Computed values

- an adatom of S on free-standing monolayer WS2 (2H) under 4% biaxial tension: r2SCAN+rVV10 (remark: not checked against measurements) charge-neutral formation energy, α-S reference 1.14 eV, E_f (q = 0, W-rich) 2.34 eV, E_f (q = 0, S-rich) 1.14 eV
- substitutional defect In_Se in an unsupported 2H-MoSe₂ sheet one monolayer thick: r2SCAN+rVV10 (remark: not checked against measurements) formation energy in the 0 charge state from solid In and solid Se 2.93 eV
- vanadium on Mo's site in free-standing monolayer MoS2 (2H) under 2% biaxial compression: rev-vdW-DF2 (remark: a lower bound, as the guest's own compounds aren't counted; not checked against measurements) neutral dopant formation energy in Mo-rich conditions with bcc V as the dopant reference 0.27 eV, neutral dopant formation energy in S-rich conditions with bcc V as the dopant reference -2.36 eV
- an adatom of Na on free-standing monolayer h-BN: r2SCAN+rVV10 (remark: not checked against measurements) neutral defect formation energy referenced to bcc Na 1.00 eV
- F on Se's site in free-standing monolayer 2H-WSe2: rev-vdW-DF2 (remark: a lower bound, as the guest's own compounds aren't counted; not checked against measurements) neutral defect formation energy (W-rich, F from F₂ gas) -1.15 eV, neutral defect formation energy (Se-rich, F from F₂ gas) -0.41 eV
- N on S's site in free-standing monolayer 1T-HfS2: rev-vdW-DF2 (remark: depends on the cell's size; a lower bound, as the guest's own compounds aren't counted; not checked against measurements) neutral defect formation energy (Hf-rich, N from N₂ gas) -1.03 eV, neutral defect formation energy (S-rich, N from N₂ gas) 1.33 eV
- vacancy of Se in free-standing monolayer PdSe2 (pentagonal): HSE06 (remark: a hybrid suits the metal reservoir poorly; not checked against measurements) formation energy for q = 0 with μ_Se = E(bulk Se) 2.33 eV, E_f (q = 0, Se-rich) 2.33 eV, E_f (q = 0, Pd-rich) 1.67 eV
- Se-site Cl in free-standing InSe single layer: rev-vdW-DF2 (remark: depends on the cell's size; a lower bound, as the guest's own compounds aren't counted; not checked against measurements) neutral defect formation energy (In-rich, Cl from Cl₂ gas) -0.86 eV, neutral defect formation energy (Se-rich, Cl from Cl₂ gas) 0.03 eV
- substitutional defect Cu_Te in an unsupported 2H-MoTe₂ sheet one monolayer thick: r2SCAN+rVV10 (remark: not checked against measurements) formation energy when neutral (from fcc Cu and solid Te) 3.00 eV
- Se on S's site in free-standing monolayer 1T-SnS2: HSE06 (remark: not checked against measurements) neutral formation energy referenced to solid Se and α-S 0.10 eV
- N on Sb's site in free-standing monolayer antimonene (buckled honeycomb): HSE06 (remark: not checked against measurements) neutral-state formation energy with gaseous N₂ and solid antimony as the reference phases 2.22 eV, formation energy when neutral (with Sb from the monolayer itself and the rest from the elements) 2.28 eV
- Ti on Zr's site in free-standing monolayer 1T-ZrS2: r2SCAN+rVV10 (remark: not checked against measurements) formation energy when neutral (from hcp Ti and hcp Zr) 1.07 eV
- Mo on W's site in free-standing monolayer 2H-WTe2: HSE06 (remark: not checked against measurements) E_form (neutral) relative to body-centered cubic Mo and W -0.62 eV